Computed values

Calculations on ScGe2SbSe5 (space group P3m1, no. 156) with GLLB-SC (remark: doubtful) yield an electron band mass of 0.59 m0.
Calculations on tetragonal strontium tungstate (-3% biaxial strain in the (001) plane) with WC yield an electron band mass of 3.14 m0.
With LAK, we obtain for Sr2HfPbO6 (space group P4/m) an electron band mass of 0.35 m0.
Calculations on NbTaMgO6 (space group P-421m, no. 113) (-1.5% biaxial strain in the (100) plane) with PBEsol yield an electron band mass of 1.57 m0.
Calculations on ordered In0.5Ga0.5P0.5As0.5 (space group P-4m2, no. 115) (+0.75% biaxial strain in the (001) plane) with LDA yield an electron band mass of 0.03 m0.
With PBE, we obtain for CdHgZn2S4 (space group P3m1) an electron band mass of 0.11 m0.
With GFN1-xTB (tight binding), we obtain for gamma-copper(I) bromide (+2% biaxial strain in the (111) plane) an electron band mass of 0.33 m0. Experimentally, unstrained CuBr (cubic (Td), F-43m) has an electron mass of 0.25 m_e (single crystal).
Calculations on perovskite yttrium chromite (+1% biaxial strain in the (100) plane) with revTPSS (remark: not the ground state; doubtful) yield an electron band mass of 1.89 m0.
Calculations on CsKHfF6 (space group P3m1) with r²SCAN yield an electron band mass of 0.66 m0.
Calculations on In2AlN3 (space group Cmc21) (+2.25% biaxial strain in the (100) plane, other dimensions held) with PBEsol+D3 yield an electron band mass of 0.09 m0.
With r²SCAN, we obtain for ordered Sn0.5Si0.5O2 (space group I-4, no. 82) an electron band mass of 0.58 m0.
With GLLB-SC, we obtain for CdZnS2 (space group P3m1) an electron band mass of 0.18 m0.
With PBE, we obtain for ZrSi3O8 (space group Fmm2, no. 42) (-2% uniaxial strain along [001]) an electron band mass of 0.70 m0.
Calculations on Zn3CdMg2O6 (space group Cm, no. 8) with r2SCAN+D3(BJ) yield an electron band mass of 0.25 m0.
With r²SCAN, we obtain for ordered Ge0.2Si0.8C (space group I-4m2, no. 119) (on the lattice of SnSi4C5) an electron band mass of 0.30 m0.
Calculations on ordered Mg0.4Zn0.6O (space group Cm, no. 8) (+1.5% shear strain between [010] and [001]) with PBEsol yield an electron band mass of 0.24 m0.
Calculations on Li8PbO6 (space group R-3) with PBE yield an electron band mass of 0.67 m0.
Calculations on Ga4ScYN6 (space group Cm, no. 8) (-2.4% biaxial strain in the (001) plane) with GLLB-SC yield an electron band mass of 0.39 m0.
Calculations on InP3O9 (space group Cc) with PBE yield an electron band mass of 0.62 m0.
With PBE+U, we obtain for Li2BiNbO6 (space group R-3) an electron band mass of 0.77 m0.
Calculations on ordered Al0.5Ga0.5As0.5P0.5 (space group Pmm2, no. 25) (+2.4% biaxial strain in the (010) plane) with r²SCAN yield an electron band mass of 0.33 m0.
With PBE+D3(BJ), we obtain for ordered W0.5Mo0.5S0.75Se1.25 (space group P3m1, no. 156) (+0.75% biaxial strain in the (0001) plane) (remark: doubtful) an electron band mass of 0.58 m0.
With PBEsol, we obtain for ordered Sn0.75Si0.25O2 (space group P2/m, no. 10) (at 10 GPa) an electron band mass of 0.25 m0.
With PBEsol, we obtain for In2CuLiTe4 (space group I-4, no. 82) (+1% biaxial strain in the (001) plane) an electron band mass of 0.08 m0.
With GFN1-xTB (tight binding), we obtain for W2MoS4Se2 (space group P3m1) an electron band mass of 0.83 m0.
Calculations on AgNaSe (space group I4/mmm, no. 139) with r²SCAN yield an electron band mass of 0.38 m0.
Calculations on ordered Hg0.5Cd0.5CO3 (space group R-3, no. 148) (+1.5% biaxial strain in the (0001) plane) with PBE yield an electron band mass of 0.57 m0.
With mBJ, we obtain for tetragonal PbTiO3 (space group P4mm) (+1.6% biaxial strain in the (110) plane, other dimensions held) (remark: doubtful) an electron band mass of 1.17 m0.
Calculations on Al3B4N7 (space group Cm, no. 8) (at 6 GPa) with GLLB-SC yield an electron band mass of 0.61 m0.
With LDA, we obtain for a sheet of AlPN2 (+1.6% biaxial strain in its plane) an electron band mass of 0.29 m0.
With PBE, we obtain for Sn2PbBaO6 (space group P4/mmm, no. 123) (-1% uniaxial strain along [110]) an electron band mass of 0.21 m0.
Calculations on GeSi5C6 (space group P3m1, no. 156) (on the lattice of SnSi5C6) with GFN1-xTB (tight binding) yield an electron band mass of 0.67 m0.